r²SCAN predicts that the TaVO$_5$ (010) surface (P2$_1$/m) (3.7 Å film) has a surface energy of 0.60 J/m².
GGA-PBEsol predicts that the ordered Zr$_{0.2}$Ti$_{0.8}$N (001) surface (Immm) (22.7 Å film) has a surface energy of 2.91 J/m².
MACE-MPA-0 (machine-learned potential) gives the MnRuP$_2$ (100) surface (Pmn2$_1$) (8.9 Å film) a surface energy of 1.51 J/m².
GGA-PBEsol predicts that the CoNiB$_2$ (100) surface (P2$_1$/m) (7.4 Å film) has a surface energy of 2.92 J/m².
In experiments on In (I4/mmm), the mean surface energy is 0.63 J/m² (generally measured just below melting point). r²SCAN gives the (001) surface of In (Im-3m) (13.3 Å film) (remark: doubtful: it includes the strain energy of another functional's geometry) a surface energy of 0.47 J/m².
GGA-PBEsol gives the BaMgGe (100) surface (P4/nmm) (9.3 Å film) a surface energy of 0.80 J/m².
DFT-LDA gives the (110) surface of TaTe4 (P4/mcc) (9.2 Å film) (remark: doubtful: it includes the strain energy of another functional's geometry) a surface energy of 0.35 J/m².
In the lab, InP (F-43m) shows a surface energy of 0.86 J/m² (single crystal, (110) face, indentation bend fracture). GGA-PBE gives the wurtzite indium phosphide (10$\bar{1}$0) surface (P6$_3$mc) (3.6 Å film) a surface energy of 0.41 J/m².